r2SCAN run on Cu₂SCl(010) surface (Pmn2₁, No. 31) finished: surface energy = 0.19 J/m²
r²SCAN+rVV10 run on NF₃(40-41) surface (R3m, No. 160) finished: surface energy = 0.09 J/m²
PBEsol run on LiNi₂Be(100) surface (Fm-3m, No. 225), treated as non-magnetic finished: surface energy = 1.99 J/m²
PBEsol run on Ta₂OsAl₃(21-30) surface (P6₃/mmc, No. 194) finished: surface energy = 2.27 J/m²
r2SCAN run on Ti₃Se₄(11-20) surface (P6₃/m, No. 176) finished: surface energy = 0.56 J/m²
r2SCAN run on Os3IrB4 (P-6m2), (11-20) surface finished: surface energy = 3.03 J/m²
r2SCAN run on GaGe₂Si₂As(112) surface (P2₁2₁2₁, No. 19) (remark: may be polar) finished: surface energy = 1.01 J/m²
r2SCAN run on CsBaBi(101) surface (Pnma, No. 62) finished: surface energy = 0.29 J/m²
r²SCAN+U run on NaFe₂Rh₃O₈(100) surface (P4₃32, No. 212) (remark: may be polar) finished: surface energy = 1.50 J/m²
r2SCAN run on LiPd₂Be₁₅(10-12) surface (P3m1, No. 156) finished: surface energy = 2.22 J/m²
r2SCAN run on CuZn₂AlS₄(103) surface (I-4, No. 82) finished: surface energy = 0.71 J/m²
r²SCAN+rVV10 run on 1T-RhTe₂(0001) surface (P-3m1, No. 164) finished: surface energy = 0.41 J/m²
r2SCAN run on ordered Ta₀.₅Nb₀.₅N(10-10) surface (P3m1, No. 156) finished: surface energy = 2.70 J/m²
r²SCAN+rVV10 run on Na₂Cu₃Se₃(021) surface (Cmcm, No. 63) finished: surface energy = 0.29 J/m²
r2SCAN run on Cr₃Al₂Ge₄(311) surface (Fdd2, No. 43) finished: surface energy = 1.03 J/m²
r2SCAN run on WBO4 (Amm2), (011) surface finished: surface energy = 0.34 J/m²
r2SCAN run on Li₅Ni₄GaTi₂O₁₂(112) surface (C2, No. 5) finished: surface energy = 1.34 J/m²
r²SCAN+rVV10 run on TlCu₃In₆SiTe₁₃(001) surface (P1, No. 1) (remark: may be polar) finished: surface energy = 0.44 J/m²
r2SCAN run on DyAlB₄(001) surface (Cmmm, No. 65) finished: surface energy = 2.01 J/m²
r2SCAN run on Tl2LuSc5Te10 (C2/m), (401) surface (remark: perhaps lowered by a distortion) finished: surface energy = 0.36 J/m²
r²SCAN+rVV10 run on α-NaVO₃(110) surface (C2/c, No. 15) finished: surface energy = 0.45 J/m²
r2SCAN run on PbGe2O6 (P321), (10-12) surface finished: surface energy = 1.31 J/m²
r2SCAN run on Tc₃H(10-17) surface (R-3c, No. 167) finished: surface energy = 2.83 J/m²
r2SCAN run on half-Heusler LiCdSb(111) surface (remark: may be polar) finished: surface energy = 0.44 J/m²
r2SCAN run on ordered Hg₀.₅Zn₀.₅Se(120) surface (Pna2₁, No. 33) finished: surface energy = 0.25 J/m²
r2SCAN run on Pb₃ZnO₄(100) surface (P2₁3, No. 198) finished: surface energy = 0.38 J/m²
r²SCAN+rVV10 run on CdIn2PbP4 (I-4), (101) surface finished: surface energy = 0.79 J/m²
r2SCAN run on RbBaSr₃MgSbTe₄(112) surface (P4/nmm, No. 129) finished: surface energy = 0.38 J/m²
r2SCAN run on Ti3WO (P4/mmm), (201) surface finished: surface energy = 2.41 J/m²
r2SCAN run on Mg₂MoO₄(110) surface (Fd-3m, No. 227) finished: surface energy = 1.31 J/m²
r2SCAN run on BeAlAsTe (P63mc), (11-20) surface finished: surface energy = 0.62 J/m²
r2SCAN run on Rb₂WO₃(TeO₃) (P2₁3, No. 198), (110) face finished: surface energy = 0.30 J/m²